Calculated properties

| crystal | symmetry | functional | result |
|---|---|---|---|
| rhombohedral Li3FeF6 | R3, #146 | r2SCANh | theoretical band gap 4.58 eV |
| LaOBr3 | Cmc21 | r2SCAN+rVV10 with independent particles and HSE06's gap, at long wavelengths | long-wave birefringence by independent particles 0.548; long-wave refractive index by independent particles 2.04 |
| orthorhombic Rb2SiAs2 | Ibam, #72 | HSE06 | theoretical band gap 1.71 eV |
| orthorhombic ScNbB4 | Pmmm, #47 | r²SCAN | plasma energy in r2SCAN 3.95 eV; resistivity at 300 K of a square wire 8 nm wide in r2SCAN 31.6 μΩ cm; phonon-limited resistivity at 77 K by Ziman's formula in r2SCAN 0.52 μΩ cm; rise of the phonon-limited resistivity with temperature at 300 K 0.495 % per K; Drude lifetime of the electrons at 300 K in r2SCAN 35.7 fs; ratio of the highest to the lowest resistivity by direction in r2SCAN 1.03 |
| anti-Ruddlesden–Popper Ba4As2O | - | r2SCAN+rVV10 | lowest optical vibration at Γ -94 cm⁻¹; highest vibration at Γ, with the longitudinal shift 301 cm⁻¹ |
| orthorhombic SrAc2Te3 | Immm, #71 | r2SCAN+rVV10, for the best-conducting or the mean polarisation | energy of the lowest plasmon for the best-conducting or the mean polarisation 1.80 eV |
| hexagonal Ba3Ga2Al3 | P6_3/mmc, #194 | r2SCAN+rVV10, from the Fermi surface | mean plasma frequency 2.62 eV |
| trigonal Sr6N3Br2F | P-3m1, #164 | r²SCAN | formation energy -1.70 eV per atom |
| rhombohedral Ca2ScSbO6 | R3, #146 | r2SCAN, for one domain at 0 K | size of the longitudinal piezoelectric coefficient d along c 30.0 pC/N |
| rhombohedral Ba2SbI | R-3m, #166 | r2SCAN+rVV10 | density 4.81 g/cm³; energy above competing phases -26 meV/atom; cohesive energy 3.85 eV/atom |
| tetragonal MgGaAlSe4 | I-4, #82 | r2SCAN+rVV10 | net magnetic moment 0.00 μB per atom |
| NaCaTi2SiO6(PO4) | C2 | r²SCAN | electronic permittivity 3.98; lowest optical vibration at Γ 43 cm⁻¹; highest vibration at Γ, with the longitudinal shift 1107 cm⁻¹; mean frequency of the polar vibrations 44 cm⁻¹ |
| hexagonal Pt6HgIn5 | P-62m, #189 | r2SCAN+rVV10 | density 13.39 g/cm³; energy above competing phases 38 meV/atom; cohesive energy 4.73 eV/atom; states at Fermi level 0.30 per eV per atom |
| KNbB2O6 | Pna21 | r2SCAN+rVV10 | theoretical least direct gap 4.23 eV |
| orthorhombic LiHf2N3 | Cmce, #64 | HSE06 | net magnetic moment 0.00 μB per atom |
| tetragonal SrRu2Si2 | I4/mmm, #139 | r2SCAN, from the Fermi surface | mean plasma frequency 2.96 eV |